First-principles data

bare (10-10) face of ruthenium, inhibitor layer of aniline (bound by aniline → C6H6N* + ½ H2), in-plane cell area 0.92 nm², areal density of 1.1 molecules/nm² | r2SCAN+rVV10 (remark: this form may be reached only by further steps) | average N-Ru bond length to the surface 2.12 Å | average C-Ru bond length to the surface 2.19 Å | mean net Bader charge of the largest adsorbed fragment per molecule -0.75 e | inhibitor-induced change in the dipole moment of the cell, relative to the uninhibited surface, positive if its positive end points away from the surface 0.53 e Å
non-crystalline RuO2 skin on Ru(0001) carrying 3.8 OH groups per nm² (native oxide of ruthenium, modelled), full inhibitor layer of pyridine (bound by pyridine → pyridine*), in-plane cell area 1.57 nm², areal density of 1.9 molecules/nm² | r2SCAN+rVV10 (remark: one more molecule would fit; one patch of a glass that a learned potential made) | average N-Ru bond length to the surface 2.07 Å | mean net Bader charge of the largest adsorbed fragment per molecule 0.17 e | inhibitor-induced change in the dipole moment of the cell, relative to the uninhibited surface, positive if its positive end points away from the surface 2.00 e Å